Calculated properties

We ran r²SCAN on a free-standing (111) slab, 0.22 nm thick, of Rh (Fm-3m) (thickness 1 ML, temperature 300 K, current direction [1-21]) (remark: not checked against measurements; magnetic here, unlike the bulk, perhaps spuriously) and found that its G_ball/W (ΔEF = -0.2 eV) is 8.98 G₀/nm, its G_ball/W (ΔEF = -0.1 eV) is 9.00 G₀/nm, its G_ball/W (ΔEF = +0.1 eV) is 9.09 G₀/nm and its G_ball/W (ΔEF = +0.2 eV) is 8.97 G₀/nm.